Compound	Space group	Case	Functional	Remark	Result
gas-phase ion-pair formation e⁻ + TiCpF → TiCp⁺ + F⁻ + e⁻	-	-	B2GP-PLYP-D3(BJ)//ωB97X-D3(BJ)	not checked against measurements	thermochemical onset at 0 K 8.91 eV
individual Ta atom on a free-standing 1H-WS2 membrane with a hole of one W atom and the six S atoms bonded to it	-	-	rev-vdW-DF2 on r2SCAN+rVV10 geometries	the same calculation in r2SCAN+rVV10 missed its lab check; includes a lasting relaxation of the sheet; the empty opening is metastable	binding strength at the deepest site, measured from the isolated atom (positive if bound) 10.00 eV; ΔETS for atom permeation, referenced to the gas-phase atom -9.65 eV; energy of the lowest-energy site referenced to the adatom on the pristine sheet -7.76 eV; energy at the through-sheet saddle point with respect to an adatom on the defect-free sheet -7.41 eV
hexagonal La2O3	P-3m1	silicon on the oxygen site, 2d site, first shell 4 × La + 3 × O, average neighbour distance 2.60 Å	DD-RSH-CAM	-	most positive stable charge state 6 e; lowest stable defect charge state -2 e
gas-phase dissociative ionization e⁻ + PH2(tBu) → PH2 + tBu⁺ + 2 e⁻	-	-	B2GP-PLYP-D3(BJ)//ωB97X-D3(BJ)	not checked against measurements	thermochemical onset at 0 K 9.41 eV
amorphous Al2O3 film surface with an areal OH density of 7.2/nm²	-	reaction O-H* + Hf(NMe2)4 → O-Hf(NMe2)3* + HNMe2 (Hf(NMe2)4 = tetrakis(dimethylamido)hafnium) at a full inhibitor layer of acetic acid (bound by AcOH + OH* → C2H3O2* + H2O; 5.4 per nm²), less one molecule per cell,, surface cell area 1.11 nm²	r2SCAN+rVV10	not checked against measurements; from a constrained structure, not a true saddle; one patch of a glass that a learned potential made; the reference layer relaxed to a lower form; the slab has a lower form	apparent barrier (transition state vs. separated reactants) 1.14 eV; activation barrier from the adsorbed state 2.20 eV
α-quartz SiO2	P3221	defect pair of interstitial fluorine and carbon on the oxygen site, charge +1, C1 symmetry, atom: the defect's C, with 1 F and 2 Si as neighbours	r²SCAN	-	largest principal self-force constant with all other atoms frozen 51.5 eV/Å²; second-largest eigenvalue of the single-atom Hessian (all other atoms frozen) 34.3 eV/Å²; on-site force constant along the softest direction (all other atoms fixed) 11.0 eV/Å²
amorphous In-Ga-O with In:Ga = 3:1	-	O atom (bonded to 3 In and 1 Ga; 2.52 Å from the defect) at interstitial H (charge -1; as a hydroxyl; nearest metals Ga at 2.5 Å, Ga at 2.5 Å, In at 2.5 Å, In at 2.6 Å and In at 2.7 Å)	HSE06 on r2SCAN geometries	such values missed their lab check; a learned potential made the glass; metals trap two of the electrons, and in HSE06 such forms are almost never as stable as charge +1	¹⁷O NMR quadrupolar coupling parameter C_Q -2.10 MHz
gas-phase reaction BH2N(CH3)2 → CH3NCH2 + BH3	-	-	RPBE//PBE0-D3(BJ)	not checked against measurements	molar reaction enthalpy at 298 K 229.6 kJ/mol
Mg at the Σ11 (113)[1-10] symmetric tilt grain boundary of fcc Al	-	area per solute atom of 0.93 nm²	r²SCAN	not checked against measurements	E(solute at its most stable site on either fracture surface) − E(solute on a substitutional site in bulk Al) -0.37 eV
free pair of neutral arsenic and thallium atoms	-	stationary As atom bombarded by Tl at the stated lab energy, classical treatment, repulsive wall only, lowest state found	scalar-relativistic r2SCAN	not checked against measurements	cross-section for nuclear stopping at an energy of 373 eV 719 eV Å²; cross-section for nuclear stopping at an energy of 1118 eV 1410 eV Å²; cross-section for nuclear stopping at an energy of 3728 eV 2710 eV Å²; cross-section for nuclear stopping at an energy of 11184 eV 4460 eV Å²
Nb	Im-3m	unsupported (110) film with a thickness of 1.17 nm, made, 5 monolayers	RPBE on rescaled r2SCAN geometries	not checked against measurements	E − E_bulk per atom at 0 K 0.379 eV atom⁻¹; excess energy normalized by the nominal surface area at 0 K 1.92 J/m2
near-interface interstitial H atom in the pseudomorphic Al0.25Ga0.75N-on-GaN(0001) stack	-	2.5 Å into the Al0.25Ga0.75N from interface 1, the Ga face, (0001), of GaN against Al0.25Ga0.75N, bonded to 1 N at charge +1, bonded to 3 Ga at charge -1, Fermi level at the VBM of GaN, against H2 molecules	r²SCAN	one site in one model; not checked against measurements	formation energy of the defect with charge q = +1 0.06 eV; formation energy of the defect with charge q = 0 2.92 eV; formation energy of the defect with charge q = -1 4.29 eV
gaseous Rh(CO)⁻	-	anion of: carbonylrhodium	ωB97M-V//ωB97X-D3(BJ)	-	2S+1 (ground state) 1
Ir(111) surface with adsorbed Ir(acac)(CO)2	-	acac: acetylacetonate	detailed balance with unit sticking on rev-vdW-DF2	this method missed its lab check on binding energies	lg(k_des/s⁻¹) at T = 200 °C -12.9; lg(k_des/s⁻¹) at T = 300 °C -7.4; lg(k_des/s⁻¹) at T = 400 °C -3.6
Si0.5Ge0.5(100)-(2×1):H with one H per dimer atom	-	Br atom (bonded to Hf; one of 4 alike) of intact adsorbed HfBr4, adsorption density 0.82 nm⁻²	r2SCAN on r2SCAN+rVV10 geometries	one random arrangement of the alloy	Q_Bader of Br (ground state) -0.55 e; final-state Bader charge of Br, including the core-hole charge 0.12 e; Bader electrons gained by the adsorbate upon core-hole creation (overestimates the charge transfer) 0.17; highest minus lowest initial-state Br 3d5/2 core-level shift (CLS) among like atoms 0.19 eV
gas-phase reaction ZrCp(NMe2)3 + H2O → ZrCp(NMe2)2(OH) + HNMe2	-	-	PBE0-D3(BJ)	not checked against measurements; the reactants first form a complex; the barrier from the reactants' complex may be much higher	single-step enthalpy barrier at 298 K from separated reactants -9.7 kJ/mol; activation entropy at 298 K and 1 bar for a single step, relative to separated reactants -176 J/(mol K)
eighth intermediate in the aqueous cleavage of the Si-N bond of Si(NH2)3-NHSi(OH)3 (a cluster model of silicon nitride) by water (helped by H3PO4)	-	3 further explicit waters, etchant at 1 mol/L, associative path; at this point: adduct	ωB97M-V/SMD//B3LYP-D4	-	Si–N(leaving group) Wiberg bond index 0.56; IAO atomic charge at the Si centre 1.76 e; IAO charge on the leaving N -1.00 e; Si–O Wiberg index for the newly created bond 0.79
thermal ALD of Al3Sc on Al/Sc-terminated Al3Sc(111) from ScI3, then AlCl3, then H2	-	doses: 10 Pa for 2 s then 100 Pa for 10 s then 100 Pa for 10 s, with 5 s purges	a mean-field microkinetic model on optB88-vdW//rev-vdW-DF2 (worse than guessing on published processes)	this model missed its lab check; saturation is unsure, as dense layers rebuild the surface; no growth of Al3Sc; that may be false, as this functional puts deposition too far uphill	net Al atom uptake per ALD cycle at 300 °C -0.17 atoms/nm²; net Sc atom uptake per ALD cycle at 300 °C -0.056 atoms/nm²
CH2CCCCH* on Co/Si-terminated CoSi2(110)	-	-	rev-vdW-DF2	this method missed its lab check	formation energy ΔEf with respect to gaseous CH4 and H2 6.29 eV
the gas-phase reaction Si(OCH3)3(CH2CH2CH3) + SiH3OH → Si(OCH3)2(OSiH3)(CH2CH2CH3) + CH3OH	-	second reactant: a molecular model of a lone silanol, in its smallest model; surface modeled: silica	PW6B95-D3(BJ)//ωB97X-D3(BJ)	not checked against measurements	ΔH‡ (298 K, singlet path, vs. separated reactants) 72.5 kJ/mol
HfF4(100)	-	ligand transfer F* + Hacac → acac* + HF, which hands acac to a top Hf atom (originally bonded to 6 F), 1.52 nm² cell	r2SCAN+rVV10	not checked against measurements	E_ads before reaction (negative = bound) -2.10 eV; energy of reaction between the separated reactants and the separated products -1.15 eV; ΔE from separated reactants to adsorbed products, prior to desorption -1.68 eV; desorption energy (E_des) of the gas-phase product 0.53 eV; overall reaction energy for the lowest-energy surface structure found, separated reactants to separated products -1.25 eV
amorphous silicon oxycarbide with 9% C and no H (modelled as Si42C10O64)	-	one H2 molecule, at one cell's bottleneck, in a ring of 6 Si, 1 C and 5 O atoms, centred 1.72 Å from the nearest atom of the undisturbed glass, closest contact H to O 2.18 Å	r2SCAN on r2SCAN+rVV10 geometries	not checked against measurements; the glass is a bond-switching model	ETS − E_gas for permeation (TS: highest point of the easiest path through the glass, gas: free-gas reference state) 1.11 eV; diffusion barrier (highest point on the lowest-barrier path through the glass, relative to the lowest-energy site) 1.15 eV
gas-phase silylation TiCpCl3 + Si2H6 → Ti(SiH3)CpCl2 + SiH3Cl	-	-	CCSD(T)//ωB97X-D3(BJ)	not checked against measurements	ΔH of reaction at 298 K 47.2 kJ/mol
an isolated pair of neutral Sn and Te atoms	-	lowest electronic state found, relative to the separate atoms	scalar-relativistic LDA	not checked against measurements	interaction energy ΔE_int at 0.35 Å 9480.6 eV; interaction energy ΔE_int at 0.4 Å 6621.9 eV; interaction energy ΔE_int at 0.45 Å 4806.5 eV; interaction energy ΔE_int at 0.5 Å 3562.5 eV; interaction energy ΔE_int at 0.6 Å 2014.7 eV; interaction energy ΔE_int at 0.7 Å 1177.7 eV